Calculated properties

formula, space group, case, theory, result
tetragonal Y2GeWO8, "I-4m2, No. 119", -, DFT (r2SCAN), Wulff-shape surface energy Σγ_hkl A_hkl/ΣA_hkl 0.82 J/m2; Wulff area ratio A_{hkl}/A_total for the dominant form 42 %; degree of flatness of the equilibrium particle shape 1; elongation of the equilibrium morphology 1.53; Wadell sphericity of the Wulff polyhedron 0.90; formation energy at a particle size of 5 nm -2.800 eV atom⁻¹
orthorhombic Sn2Ge2Te2SeS, "Pmc21, No. 26", -, hybrid DFT (HSE06), calculated smallest direct gap 0.79 eV
rhombohedral CuAsS2, "R-3, No. 148", -, r2SCAN+rVV10, atomic volume 20 Å³/atom
β-InSe, -, -, DFT (r2SCAN), atomic volume 31 Å³/atom
orthorhombic Nb11VSi11B, "Imm2, No. 44", (110) slab, DFT (r2SCAN), γ_surf 1.6 J/m2
LuY4Co4Al3, Pmc21, -, DFT (r2SCAN), magnetic moment per atom 0.0 μ_B/atom
CsY3F10, Fm-3m, -, hybrid DFT (HSE06), calculated energy gap 9.5 eV
Ni2PtIrO8, Cmmm, "(010) surface, slab: large", RPBE, ΔE_H (RPBE) -1.48 eV
tetragonal KBa2Y(CN2)4, "P422, No. 89", -, DFT (r2SCAN), crystallographic density D_x 4.01 g/cm³; signed distance to the hull of all other phases (positive above) 78 meV per atom; E_coh per atom 5.70 eV atom⁻¹
orthorhombic Bi2SiS4, "Ccce, No. 68", neutral vacancy on the bismuth sublattice (VBi), r2SCAN+rVV10, vacancy-induced Δμ_tot 0.00 μ_B
tetragonal TiCoGa5, "P4/mmm, No. 123", "(113) slab, spin-restricted", r2SCAN+rVV10, WF 4.5 eV
cubic Ni2B, "Fm-3m, No. 225", hydrogen interstitial (H(i)), DFT (r2SCAN), E_b of one added H atom -0.58 eV; lattice volume expansion due to a single hydrogen interstitial 2.4 Å^3; net cell magnetic moment change ΔM for one added H atom 0.00 μ_B
monoclinic La2AlRhO6, "P21/c, No. 14", -, hybrid DFT (HSE06), HSE06 bulk modulus 190 GPa; shear modulus (HSE06) 94 GPa; Young's modulus E from the HSE06 hybrid functional 243 GPa
rhombohedral NaBa3NbO6, "R-3c, No. 167", -, DFT (r2SCAN), calculated energy gap 3.6 eV
Co6GeSi, Pmmn, "(001) surface, slab: large", DFT (r2SCAN), E_ads(O) from r2SCAN 0.12 eV
monoclinic Na2LuScO4, "C2/m, No. 12", -, r2SCAN+rVV10, formation enthalpy -3.1 eV atom⁻¹